When Ir on Al's site in α-Al2O3 [R-3c] (charge +2, spin 1, about C1 symmetry, nucleus: Ir with 6 O at 1.87 to 1.98 Å, part of the defect and with the most spin) is calculated with DD-PBE0 on HSE06 geometries (remark: transition-metal guests' couplings missed their lab check; much of the isotropic part may be the PAW potential's error; the PAW potential made test molecules' isotropic parts too large; the orbital term is left out, and may be large; the isotropic part lacks core polarization), the isotropic hyperfine constant a$_{iso}$ of iridium-193 is -92.3 MHz.